Calculations on an O atom (bonded to 1 Ga and 2 Zn at 1.81 to 1.92 Å) (the higher in coupling of 2 such) in low-density a-InGaZnO4 model with ρ = 4.75 g·cm⁻³ (defect-free, quenched sample 4) with LAK on r2SCAN geometries (remark: such values missed their lab check; a learned potential made the glass) yield a quadrupole coupling C_Q of ¹⁷O of 4.48 MHz.